Crystal & Symmetry & System & Functional & Remark & Result \\
\hline
In3Al2P5 & C2/m & Cd substituting for Al, 1 in 6 & HSE06 & doubtful: it includes the strain energy of another functional's geometry & substitution energy E$_{sub}$ 1.20 eV \\
Co1 Cr7 Mo2 Sc2 & P2$_{1}$ & pair in the middle configuration & HSE06 & - & density of electronic states g(E) within roughly 0.4 eV on either side of the Fermi level 0.600 states/eV per atom \\
LaMnAl3 & R-3m & Co substituting for Mn, 1 in 7 & SCAN+rVV10 & - & density of electronic states g(E) within roughly 0.4 eV on either side of the Fermi level 0.338 states/eV per atom \\
Ag2 F5 Pd1(100) surface & C2/c & d$_{slab}$ = 10.0 Å & r2SCAN & doubtful & E$_{vac}$ − E$_{F}$ 5.66 eV \\
Au2 In3 & P$\bar{3}$m1 & silver dopant on a gold site (Ag$_{Au}$), 25% Ag doping & HSE06 & - & density of electronic states g(E) within roughly 0.4 eV on either side of the Fermi level 0.311 states/eV per atom \\
Cu1 Ge1 Si1 Ti1(100) surface & P4/nmm & d$_{slab}$ = 7.2 Å & r2SCAN+rVV10 & doubtful & density of electronic states g(E) within roughly 0.2 eV on either side of the Fermi level 0.567 states/eV per atom \\
Ba1 Ni4 O8 & R$\bar{3}$m & silicon dopant on an oxygen site (Si$_{O}$) (site 1 of 2), 1 in every 16 substituted & r2SCAN+rVV10 & - & density of electronic states g(E) within roughly 0.4 eV on either side of the Fermi level 0.154 states/eV per atom; spin polarization P close to the Fermi level 48.24 %; cell spin magnetic moment 10 μB; highest spin moment of any atom 1.596 μB \\
Au1 Zr1 & P4/mmm & - & LDA & - & density of electronic states g(E) within roughly 0.2 eV on either side of the Fermi level 1.110 states/eV per atom; average electron speed at the Fermi level 5.116 10⁵ m/s \\
Fe3 Ir6 Ni5 & Amm2 & - & PET-OMat-S (machine-learned potential) & - & arithmetic mean of the Voigt and Reuss shear moduli 119.5 GPa; Hill-averaged Young's modulus 302.2 GPa; Γ-point frequency of the computational cell's topmost phonon branch 259.2 cm^-1; enthalpy of mixing ΔH$_{mix}$ from the I4/mmm end members Ir$_{3}$Ni$_{4}$ and Ir$_{3}$Fe$_{4}$ -34.96 meV/atom; VRH Poisson's ratio 0.264; longitudinal sound speed in the polycrystalline material 4.974 km s⁻¹ \\
Ca1 Cu4 O4 Sr1 & I$\bar{4}$m2 & - & r2SCAN & - & conduction-band effective mass 0.34 mₑ \\
Ag2 I6 Te1 & P$\bar{3}$1m & nanosheet, 4 layers thick & rVV10 & - & electron affinity χ 4.89 eV \\
C5 Ti4 Zr2 & C2/m & - & PBEsol & - & density of electronic states g(E) within roughly 0.4 eV on either side of the Fermi level 0.467 states/eV per atom \\
Ga4 In2 Se1 Te5 & - & arsenic dopant on a tellurium site (As$_{Te}$) (site 3 of 5) in a sheet, 1 in every 15 substituted & HSE06 & - & substitution energy E$_{sub}$ 1.60 eV \\
Ag1 Fe1 Ga2 Rh4 & P4/mmm & - & MS1 & - & net magnetic moment μ 0.59 μ_B/atom \\
Mo2 Se4 Te2 W1 & Cm & - & r2SCAN & - & calculated minimum direct band gap 1.446 eV \\
ScW & P4/nmm & (001) surface, 15.0 Å film & MACE-MPA-0 (machine-learned potential) & - & E$_{surf}$ 0.83 J m-2 \\
As3 Ga3 In2 Sb2(010) surface & Cm & d$_{slab}$ = 8.5 Å & PBEsol & - & E$_{surf}$ 0.51 J m-2 \\
Ga1 Ge1 Mn1 & P4/nmm & sodium dopant on a germanium site (Na$_{Ge}$), 1 in every 8 substituted & PBEsol & - & density of electronic states g(E) within roughly 0.4 eV on either side of the Fermi level 0.549 states/eV per atom; spin polarization P close to the Fermi level -33.15 %; cell spin magnetic moment 14.59 μB; highest spin moment of any atom 2.094 μB \\
As1 Ba2 N1 Zn1 & P2$_{1}$/m & - & r2SCAN & - & lattice parameter a 7.156 Å; lattice parameter b 4.189 Å; unit cell dimension c 9.194 Å \\
NbCrMo & Imma & - & PET-OMat-S (machine-learned potential) & - & bulk modulus B 213 GPa \\
Hg1 S1 Te2 Zn2 & P3m1 & - & TASK & - & calculated widest gap in the density of states around E$_{F}$ 0.769 eV; calculated energy separation between the highest filled and lowest empty states 0.769 eV \\
ordered Cs$_{0.2}$Rb$_{0.8}$I & R$\bar{3}$m & barium dopant on a rubidium site (Ba$_{Rb}$) (site 2 of 2), 1 in every 12 substituted & HSE06 & - & calculated widest gap in the density of states around E$_{F}$ 4.362 eV; calculated energy separation between the highest filled and lowest empty states 0.000 eV \\
RaCoO6At & P312 & (11-20) surface, 10.4 Å film & r2SCAN+rVV10 & - & valence band maximum below the vacuum level 5.61 eV \\
Co4 Ga1 Sc5(110) surface & P4/mmm & d$_{slab}$ = 8.8 Å & LDA & - & E$_{vac}$ − E$_{F}$ 4.03 eV \\